{"formula": "CsSbP2O8", "sg": "P-3", "case": "neutral O vacancy (4-fold site), simulation box of 36 atoms", "xc": "r²SCAN", "average outward displacement of the defect's nearest neighbors [Å]": -0.117, "greatest distance moved by any host atom [Å]": 0.117}